First-principles data

| Crystal | Space group | Case | Functional | Remark | Result |
|---|---|---|---|---|---|
| a-SiO2 with an OH site density of 4.1 sites/nm² | - | reaction O-H* + RuCpEt(CO)2 → O-Ru(C5H5)(CO)2* + C2H6 (RuCpEt(CO)2 = dicarbonyl(cyclopentadienyl)(ethyl)ruthenium) at a full inhibitor layer of (dimethylamino)trimethylsilane (bound by SiMe3(NMe2) + H* → SiC3H9* + C2H7N; 2.8 per nm²), less one molecule per cell,, 1.45 nm² supercell, gas pressure 10 Pa | transition-state theory on optB88-vdW//r²SCAN+rVV10 | not checked against measurements; a spectator ligand has slipped on or left its metal; one patch of a glass that a learned potential made; the slab has a lower form; with estimated vibrations | log10 of the site-normalized net reaction rate in s⁻¹ at 150 °C, with competing channels neglected -21.7; log10 of the site-normalized net reaction rate in s⁻¹ at 250 °C, with competing channels neglected -17.8; log10 of the site-normalized net reaction rate in s⁻¹ at 350 °C, with competing channels neglected -15.1 |
| monoclinic hafnium oxide | - | Co atom occupying a Hf lattice site, charge -2, spin 3/2, about C1 symmetry, nucleus: O with 3 Hf at 2.09 to 2.20 Å and 1 Co at 2.27 Å, 2.27 Å from the atom with the most spin | HSE | - | isotropic part of the ¹⁷O hyperfine tensor -8.47 MHz; A_dip(¹⁷O) (A∥ = A_iso + 2A_dip) -2.30 MHz; nuclear quadrupole coupling constant of ¹⁷O 0.34 MHz; asymmetry of the EFG tensor 0.60; N↑ − N↓ in the atom's Voronoi cell 0.028 electrons; atomic s spin population ρ_s (PAW sphere) 0.003 electrons |
| gaseous Lu(OH)2 | - | name: dihydroxolutetium | ωB97X-D3(BJ) | - | vibrational zero-point energy 0.672 eV; harmonic wavenumber of the lowest-frequency vibration 116 1/cm; largest harmonic wavenumber 4013 1/cm |
| O-vacancy defect in low-density a-InGaZnO4 (5.24 g cm⁻³) | - | independent structural model 2 with 168 atoms | DD-PBE0 + transition-state theory with r²SCAN prefactors | a learned potential made the glass; not checked against measurements | activation energy of diffusion for the defect in the +2 charge state, 100–400 °C 1.52 eV; log10 D_0 (cm²/s), q = +2, 100–400 °C -2.2 |
| C lattice diffusion in bcc Mo | - | - | GGA-PBEsol | the same calculation in r2SCAN missed its lab check | energy of substitutional C relative to the lowest-energy C configuration there 1.29 eV; excess energy of C on an interstitial site over the most favorable C configuration there 0.00 eV |
| ruthenium aluminide (RuAl) | Pm-3m | uniaxial tension along [100] superimposed on a constant hydrostatic tensile stress of 2 GPa, other stress components relaxed, stress and strain relative to the hydrostatic state | r²SCAN | - | enthalpy per atom at 15% tensile strain relative to zero strain 166.3 meV per atom; enthalpy per atom at 16.4% tensile strain relative to zero strain 194.3 meV per atom; enthalpy per atom at 17.5% tensile strain relative to zero strain 214.9 meV per atom; enthalpy per atom at 18.1% tensile strain relative to zero strain 226.5 meV per atom; enthalpy per atom at 18.8% tensile strain relative to zero strain 237.9 meV per atom; enthalpy per atom at 20% tensile strain relative to zero strain 259.2 meV per atom |
| cyclo[C(CH2CH3)CH(O)CHCHCHCH](ads) + O(ads) → cyclo[C(CH2CH2)CH(O)CHCHCHCH](ads) + OH(ads) on Ru(10-11) | - | - | optB88-vdW//rev-vdW-DF2 | the same calculation in rev-vdW-DF2 missed its lab check | energy barrier measured from the isolated adsorbed reactants 1.48 eV |
| monoclinic (P21/c) Hf0.5Zr0.5O2 with Sc on 12.5% of the cation sites and compensating vacancies on 3.12% of the O sites | - | clamped to the polar phase's (111) plane at +2% biaxial strain, in its own lowest orientation, one quasi-random Hf14Zr14Sc4O62 cell | r²SCAN | not checked against measurements | mean static dielectric constant at fixed strain 19.6; clamped out-of-plane static dielectric constant, long axis tilted ~55° and 2-fold axis ~55° from the film normal, the normal lying within the obtuse angle 20.6; mean electronic dielectric constant 4.74; lowest eigenvalue of the clamped static dielectric tensor 16.8; intermediate principal static κ at fixed strain 20.8; largest eigenvalue of the static dielectric tensor at fixed strain 21.1 |